## ordered ZrSe1.5S1.5 [Pm, monoclinic]
r2SCAN+rVV10 results
root mean square displacement (RMSD) of S along the crystallographic a axis at 298 K: 0.104 Å
rms vibrational amplitude of S in the b direction at 298 K: 0.102 Å
root-mean-square displacement of sulfur along the c axis at 298 K: 0.111 Å

## post-perovskite NaZnF3 [Cmcm, orthorhombic]
r2SCAN meta-GGA results
root mean square displacement (RMSD) of Na along the crystallographic a axis at 298 K: 0.106 Å
rms vibrational amplitude of Na in the b direction at 298 K: 0.113 Å
root-mean-square displacement of sodium along the c axis at 298 K: 0.151 Å
root mean square displacement (RMSD) of Zn along the crystallographic a axis at 298 K: 0.083 Å
rms vibrational amplitude of Zn in the b direction at 298 K: 0.095 Å
root-mean-square displacement of zinc along the c axis at 298 K: 0.089 Å

## BiAlRhO6 [P-31c, trigonal]
r2SCAN meta-GGA results
root-mean-square displacement of bismuth along the c axis at 298 K: 0.056 Å
square root of the mean-square displacement (MSD) of Bi along an axis normal to c at 298 K: 0.058 Å
root-mean-square displacement of aluminum along the c axis at 298 K: 0.070 Å
square root of the mean-square displacement (MSD) of Al along an axis normal to c at 298 K: 0.060 Å
root-mean-square displacement of rhodium along the c axis at 298 K: 0.056 Å
square root of the mean-square displacement (MSD) of Rh along an axis normal to c at 298 K: 0.049 Å

## ZnGaPS [R3m, rhombohedral]
r2SCAN meta-GGA results
root-mean-square displacement of zinc along the c axis at 298 K: 0.094 Å
square root of the mean-square displacement (MSD) of Zn along an axis normal to c at 298 K: 0.103 Å
root-mean-square displacement of gallium along the c axis at 298 K: 0.090 Å
square root of the mean-square displacement (MSD) of Ga along an axis normal to c at 298 K: 0.084 Å
root-mean-square displacement of phosphorus along the c axis at 298 K: 0.084 Å
square root of the mean-square displacement (MSD) of P along an axis normal to c at 298 K: 0.080 Å

## Zr2Co [I4/mcm, tetragonal]
r2SCAN meta-GGA results
root-mean-square displacement of zirconium along the c axis at 298 K: 0.077 Å
square root of the mean-square displacement (MSD) of Zr along an axis normal to c at 298 K: 0.088 Å
root-mean-square displacement of cobalt along the c axis at 298 K: 0.079 Å
square root of the mean-square displacement (MSD) of Co along an axis normal to c at 298 K: 0.093 Å

## Li2CoCl4 [P2/m, monoclinic]
r2SCAN+U results
root mean square displacement (RMSD) of Li along the crystallographic a axis at 298 K: 0.175 Å
rms vibrational amplitude of Li in the b direction at 298 K: 0.160 Å
root-mean-square displacement of lithium along the c axis at 298 K: 0.175 Å
root mean square displacement (RMSD) of Co along the crystallographic a axis at 298 K: 0.122 Å
rms vibrational amplitude of Co in the b direction at 298 K: 0.100 Å
root-mean-square displacement of cobalt along the c axis at 298 K: 0.114 Å

## Rb2WCl6 [C2/m, monoclinic]
r2SCAN+U+rVV10 results
root mean square displacement (RMSD) of Rb along the crystallographic a axis at 298 K: 0.196 Å
rms vibrational amplitude of Rb in the b direction at 298 K: 0.179 Å
root-mean-square displacement of rubidium along the c axis at 298 K: 0.185 Å
root mean square displacement (RMSD) of W along the crystallographic a axis at 298 K: 0.153 Å
rms vibrational amplitude of W in the b direction at 298 K: 0.136 Å
root-mean-square displacement of tungsten along the c axis at 298 K: 0.142 Å

## double perovskite La2CoPtO6
r2SCAN+U results
root mean square displacement (RMSD) of Pt along the crystallographic a axis at 298 K: 0.057 Å
rms vibrational amplitude of Pt in the b direction at 298 K: 0.057 Å
root-mean-square displacement of platinum along the c axis at 298 K: 0.056 Å
root mean square displacement (RMSD) of O along the crystallographic a axis at 298 K: 0.085 Å
rms vibrational amplitude of O in the b direction at 298 K: 0.089 Å
root-mean-square displacement of oxygen along the c axis at 298 K: 0.086 Å

## defect chalcopyrite HgGa2Te4
r2SCAN+rVV10 results
root-mean-square displacement of mercury along the c axis at 298 K: 0.153 Å
square root of the mean-square displacement (MSD) of Hg along an axis normal to c at 298 K: 0.146 Å
root-mean-square displacement of gallium along the c axis at 298 K: 0.115 Å
square root of the mean-square displacement (MSD) of Ga along an axis normal to c at 298 K: 0.124 Å
root-mean-square displacement of tellurium along the c axis at 298 K: 0.116 Å
square root of the mean-square displacement (MSD) of Te along an axis normal to c at 298 K: 0.119 Å

## Fe3O2(PO4)2 [P21/c, monoclinic]
r2SCAN+U results
root mean square displacement (RMSD) of O along the crystallographic a axis at 298 K: 0.102 Å
rms vibrational amplitude of O in the b direction at 298 K: 0.091 Å
root-mean-square displacement of oxygen along the c axis at 298 K: 0.099 Å

## U2ZrS5 [Pnma, orthorhombic]
r2SCAN meta-GGA results
root mean square displacement (RMSD) of U along the crystallographic a axis at 298 K: 0.088 Å
rms vibrational amplitude of U in the b direction at 298 K: 0.077 Å
root-mean-square displacement of uranium along the c axis at 298 K: 0.080 Å
root mean square displacement (RMSD) of Zr along the crystallographic a axis at 298 K: 0.080 Å
rms vibrational amplitude of Zr in the b direction at 298 K: 0.076 Å
root-mean-square displacement of zirconium along the c axis at 298 K: 0.075 Å

## InGa2CrS6 [C2/c, monoclinic]
r2SCAN meta-GGA results
root mean square displacement (RMSD) of In along the crystallographic a axis at 298 K: 0.110 Å
rms vibrational amplitude of In in the b direction at 298 K: 0.096 Å
root-mean-square displacement of indium along the c axis at 298 K: 0.092 Å
root mean square displacement (RMSD) of Ga along the crystallographic a axis at 298 K: 0.091 Å
rms vibrational amplitude of Ga in the b direction at 298 K: 0.091 Å
root-mean-square displacement of gallium along the c axis at 298 K: 0.091 Å